First-principles data

formula  system  theory  remark  result
aluminium nitride (AlN)  (Mg(Al) + Zn(Al)) complex, charge -1, spin 1/2, about Cs symmetry, nucleus: N with 4 Al at 1.88 to 1.90 Å, 2.95 Å from the atom with the most spin, mean of 2 alike  DD-PBE0 on HSE06 geometries  -  isotropic part of the nitrogen-14 hyperfine tensor 1.71 MHz; ¹⁴N anisotropic hyperfine constant b (A∥ = a + 2b) 1.54 MHz; Voronoi spin population of the atom 0.026 electrons
sinoite (disilicon dinitride oxide)  (F(O) + P(Si)) complex, charge +1, spin 1/2, about C1 symmetry, nucleus: N with 1 P at 1.65 Å and 2 Si at 1.77 to 1.78 Å, 1.65 Å from the atom with the most spin  r2SCAN on HSE06 geometries  in a test radical the isotropic part was over 25% off the all-electron value  isotropic part of the nitrogen-14 hyperfine tensor 20.6 MHz; ¹⁴N anisotropic hyperfine constant b (A∥ = a + 2b) 7.72 MHz